Computed values

Fe4Ru8GaSi3 [R-3m] was studied in r2SCAN, where its nearest neighbours (Fe–Ru) equals 2.49 Å, its nearest neighbours (Ru–Si) equals 2.50 Å and its nearest neighbours (Ru–Ga) equals 2.57 Å.

Within r2SCAN, Na4InSbO6 [C2] is found to have an energy of formation of -1.9 eV/atom.